interstitial O near the SiO₂ interfaces with the +c and −c polar faces of 4H-SiC (interface model 3), 1.0 Å from interface 1 on the amorphous SiO₂ side, Si face (0001) of 4H-SiC, q = 0: 2 Si bonds, q = -2: 2 Si bonds; HISS (remark: one site in one model; one charge is only metastable; its rebonding leaves an atom further out short of a bond; the defect moves or rebonds away from this site; the same calculation in HSE06 missed its lab check); Et − Ev (0/-1), 4H-SiC: 4.60 eV